Calculated properties

Compound  Case  Theory  Remark  Result
zinc oxide  Mg$_\text{Zn}$ defect, charge 0, atom: Zn with 4 O at 1.97 to 1.98 Å, 3.2 Å from the defect  DFT-r2SCAN  -  QTAIM atomic charge of Zn in the ground state 1.27 e; Δq$_{Bader}$(Zn) relative to the pristine bulk 0.00 e
third transition state in the aqueous oxidation of the Ge-Si bond of Ge(SiH3)(OH)2-SiH3 (a cluster model of SiGe) by H2O2  6 further explicit waters, etchant at 1 mol/L, multistep oxidation; at this point: Ge-O forms, O-O breaks and 2 H transfers  ωB97M-V/SMD//B3LYP-D4  -  bond order (Wiberg) of the Ge–Si linkage to the departing fragment 0.21; q$_{IAO}$(central Ge) 0.54 e; IAO atomic charge on the departing Si atom 0.90 e; WBI(Ge–O, forming) 0.15
Ba-substituted polar orthorhombic HfO$_2$ with Ba on 3.12% of cation sites and 1.56% of the O sites vacant to compensate it  (111) film at +1% biaxial strain, one quasi-random Hf31BaO63 cell, lowest unconstrained path found for polarization reversal in 32 formula units  DFT-PBEsol  not checked against measurements  ferroelectric switching energy barrier 52.3 meV per formula unit
hydroxylated monoclinic ZrO$_2$(-111) with 4.5 bridging OH nm⁻²  reaction O-H* + HfCp2Me2 → O-Hf(C5H5)Me2* + CpH (HfCp2Me2 = bis(cyclopentadienyl)dimethylhafnium), 1.33 nm² cell  r2SCAN+rVV10  this method missed its lab check on barriers; a lower path may exist; includes a rearrangement of the surface  reaction barrier from the adsorbed state 0.75 eV
low quartz (silica)  (S$_\text{O}$–V$_\text{Si}$) defect complex, charge +2, atom: S with 3 O at 1.54 to 1.57 Å, part of the defect  r2SCAN ΔSCF  such values missed their lab check, which had only other elements  final-state component of the S 2p CLS (vs. S_O with q = 0) 0.49 eV
unsupported 6-cation-layer HfO$_2$ (100) slab cleaved from the cubic Fm-3m phase  bare, held to its symmetry  r2SCAN+rVV10  not checked against measurements; keeps its phase only while its symmetry is held  surface energy σ (mean of both faces) 2.97 J/m2; energy measured from that of the bulk P21/c monoclinic structure 987.3 meV per cation; ΔE above the lowest-energy configuration found for the same film 391 meV per cation; abs(E$_{vac}$(top face) − E$_{vac}$(bottom face)) 0.00 eV
C2H5 adsorbed on N/Ti-terminated TiN(100)  -  optB88-vdW//rev-vdW-DF2  the same calculation in rev-vdW-DF2 missed its lab check  reaction energy of formation from gaseous CH$_4$ and gaseous H$_2$ 1.14 eV
gas-phase dissociation GaCl3(py) → GaCl2(py) + Cl  py: pyridine  B2GP-PLYP-D3(BJ)//ωB97X-D3(BJ)  not checked against measurements  bond cleavage energy at 0 K 4.51 eV
gas-phase reaction SnH2(PH3) → SnH2 + PH3  -  ωB97M-V//PBE0-D3(BJ)  not checked against measurements  ΔH$_{diss}$(298 K) of the bond 58.8 kJ mol⁻¹; Gibbs free energy change of the reaction at 298 K and 1 bar 22 kJ mol⁻¹; Gibbs free energy change of the reaction at 500 K and 1 bar -3 kJ mol⁻¹; Gibbs free energy change of the reaction at 700 K and 1 bar -27 kJ mol⁻¹
H/Ir(111) with 7.9 H atoms nm⁻² adsorbed on the originally clean surface  removal of one surface atom as IrH(g), 0.76 nm² cell  r2SCAN+rVV10  not checked against measurements; an upper bound  ΔE$_{removal}$ at the most favorable site found, with any ligands drawn from the surface 8.18 eV
aqueous conversion of [Ga(HCO3)(OH)(H2O)4]⁺ (octahedral, singlet, ligand bound by 1 O, protonated at O) to [Ga(HCO3)(OH)(H2O)3]⁺ (octahedral, singlet, ligand bound by 2 O, protonated at O)  balanced by liquid water; ligand, in any protonation state: carbonate  r2SCAN-D4/SMD//B3LYP-D4 with no outer waters  not checked against measurements  standard Gibbs energy change at 25 °C 11.5 kJ mol⁻¹
gas-phase dissociative ionization e⁻ + Te2 → Te⁺ + Te + 2 e⁻  parent molecule: ditellurium  PBE0-D3(BJ)//ωB97X-D3(BJ)  not checked against measurements  thermochemical threshold E$_{th}$(0 K) 11.56 eV
gas-phase dissociative ionization e⁻ + ZnEt(OH) → ZnEt + OH⁺ + 2 e⁻  -  CCSD(T)//ωB97X-D3(BJ)  not checked against measurements  thermochemical threshold E$_{th}$(0 K) 17.37 eV
bare (110)-oriented tungsten surface  C atom (in C4H4; bonded to H and C, and to 2 W of the surface) of reacted thiophene (split into C4H4 (on W) and S (on W)), coverage 0.88 per nm²  r2SCAN ΔSCF on r2SCAN+rVV10 geometries  its lab check passed, but had no case like this; other products may be lower  binding energy of the C 1s photoemission line (zero at the Fermi level, calibrated using one measured line) 282.84 eV
gas-phase reaction PH2Cl → PH + HCl  -  ωB97M-V  -  magnitude of the imaginary frequency at the transition state 626 cm^-1; breaking P-H bond length in the transition state 2.248 Å; breaking P-Cl bond length in the transition state 2.422 Å; d$_{TS}$(Cl-H), forming bond 1.307 Å
gaseous TeOF4  name: tetrafluorooxotellurium  ωB97M-V//ωB97X-D3(BJ)  -  F 2p character of the excess-electron orbital in the relaxed anion 46 %; Te 5s character of the excess-electron orbital in the relaxed anion 27 %; Te 5p character of the excess-electron orbital in the relaxed anion 16 %; O 2p character of the excess-electron orbital in the relaxed anion 6 %; r$_{rms}$ (added-electron orbital, anion at its optimized geometry) 1.8 Å